Simulation summary

formula	space group	theory	elastic constant C33 [GPa]	elastic constant C44 [GPa]	Poisson's ratio (Hill average)	longitudinal speed of sound in a polycrystal [km/s]	transverse speed of sound in a polycrystal [km/s]	elastic Debye temperature [K]
YScAl2N4	R3m	DFT (PBEsol)	479.2	137.3	0.237	9.020	5.293	797.5